Calculated properties

CsSrP (space group P4/nmm) by r²SCAN -> strain at the best match to Si(001) that keeps its symmetry 1.3 %, smallest cell that fits Si(001) within 2% 30 Å², strain at the best simple match to Si(001) 1.3 %
MnCo4Be (space group No. 129) by r²SCAN -> strain at the best match to Si(001) that keeps its symmetry 1.5 %, smallest cell that fits Si(001) within 2% 15 Å², strain at the best simple match to Si(001) that keeps its symmetry 1.5 %, strain at the best simple match to Si(001) 1.5 %
Mn2Ni3Ge (space group No. 139) by r²SCAN -> strain at the best match to Si(001) that keeps its symmetry 1.1 %, smallest cell that fits Si(001) within 2% 15 Å², strain at the best simple match to Si(001) that keeps its symmetry 1.1 %, strain at the best simple match to Si(001) 1.1 %